DFT results

At the r2SCAN meta-GGA level, BaSrPtZn in R3m, no. 160 shows a bulk modulus of 24 GPa.
According to r2SCAN+rVV10, Bi<sub>3</sub>SbTe<sub>6</sub> in R-3m, no. 166 has a bulk modulus of 30 GPa.
At the r2SCAN meta-GGA level, Sc4GeTe3 in I4/mmm shows a bulk modulus of 68 GPa.
At the r2SCAN+rVV10 level, Cs<sub>2</sub>HgAsI<sub>6</sub> in Fm-3m, no. 225 shows a bulk modulus of 23 GPa.
According to r2SCAN meta-GGA, Pd<sub>6</sub>AlSe<sub>2</sub> in I4mm, no. 107 has a bulk modulus of 119 GPa.
According to r2SCAN meta-GGA, Rb2TeO3 in P-3 has a bulk modulus of 24 GPa.
According to r2SCAN meta-GGA, RbPaO<sub>3</sub> in Pm-3m, no. 221 has a bulk modulus of 143 GPa.
At the r2SCAN+rVV10 level, Er<sub>7</sub>Ni<sub>2</sub>Te<sub>2</sub> in Imm2, no. 44 shows a bulk modulus of 69 GPa.